Computed values

Compound, Symmetry, Functional, Incompressibility [GPa]
MnO8P2V, P1, r2SCAN+U, 137
Nb3S5, P1, r²SCAN, 89
CuSeO4·5H2O, P-1, r2SCAN+rVV10, 38
Ni8TiY3, R3m, r²SCAN, 139
Er6I10Ir, P-1, r2SCAN+rVV10, 23
C10H12MnN2O8S2, P2_1/c, r2SCAN+rVV10, 27
Sr2InS4, P-1, r2SCAN+rVV10, 41
C6H6IKO4S, P2_1/c, r2SCAN+rVV10, 13
rhenium dioxide trifluoride, P2_1/c, r2SCAN+rVV10, 20
Cu2IrSr, R-3m, r²SCAN, 83
Pt3Rb2S4, Fmmm, r2SCAN+rVV10, 33
AlGa3Pd4, R3, r²SCAN, 154
C10H12S4, P-1, r2SCAN+rVV10, 13
YAsSe, Pnma, r²SCAN, 79
Ba3Ga8, Immm, r²SCAN, 45
As2Ca3P, P-62m, r2SCAN+rVV10, 54
SrNiPt2Ga4, R-3m, r²SCAN, 88
PtRh5Sc6, Cmmm, r²SCAN, 150
SrGeS3, C2/m, r2SCAN+rVV10, 41
CaNTe, P2_1/c, r2SCAN+rVV10, 25
MgSO3·6H2O, R3, r2SCAN+rVV10, 36
ThMn12-type Fe12Y, -, r²SCAN, 140
F10NbSb, P-1, r2SCAN+rVV10, 15
NbNiAl, Imma, r²SCAN, 188